DFT results

| Compound | Space group | Functional | Remark | Highest zone-center phonon frequency [cm-1] |
|---|---|---|---|---|
| Hg5Se4Te | No. 160 | PET-OMAD-S (machine-learned potential) | without LO-TO splitting | 174 |